Simulation summary

formula; symmetry; theory; calculated band gap [eV]
Cs₂PtF₆ (caesium hexafluoroplatinate(IV)); No. 164; DD-r2SCANH with spin-orbit coupling; 7.7
CuTcO4; I-4; DD-r2SCANH with spin-orbit coupling; 1.9
Cd₃SiO₅ (cadmium oxyorthosilicate); No. 129; HSE; 2.5
La2GeCl2; R-3m; r2SCAN+rVV10; 0.6